MoWCo3Pt4 (Cm) | LDA (remark: doubtful: it includes the strain energy of another functional's geometry) | enthalpy of mixing ΔH_mix from the C2/m end members W2Co3Pt4 and Mo2Co3Pt4: -0.196 meV per atom